compound, method, calculated VBM–CBM gap [eV], measured
B1 MgO, HSE06, 6.54, "band gap 7.8 eV (rock-salt, approximate)"